Computed values

Compound & Space group & Theory & Result \\
\hline
As$_2$OI$_4$ & P-1 & r2SCAN+D4 & formation energy -0.40 eV per atom \\
Ba$_2$CuO$_5$C & P-42$_1$m & DFT-r2SCAN & cell volume per atom 14.2 Å³/atom \\
Sr2Pt13Au4 & R-3m & DFT-r2SCAN & magnetization M 0.00 μB per atom \\
FeCaOSe & Pnma & DFT-r2SCAN & magnetization M 0.00 μB per atom \\